Calculated properties

Task: estimate the DFT-LDA result for Ag₂NaPS₄ [P4̄2c].
Answer: maximum zone-centre vibrational frequency of the computational cell 529.0 1/cm and ΔE relative to the I4̄2m configuration 56.19 meV atom⁻¹

Q: What does GGA-PBEsol give for YB₆ [Pm3̄m] (in the LaB₆ lattice)?
A: The mean density of states in a window of roughly ±0.2 eV centred on EF is 0.124 states/eV per atom.

Task: estimate the r²SCAN result for InPt₂Sb [Pmn2₁] (remark: doubtful: it includes the strain energy of another functional's geometry).
Answer: ΔHf -0.49 eV per atom

Task: estimate the HSE06@PBE result for InAlSb2 [R3m].
Answer: calculated band gap 0.77 eV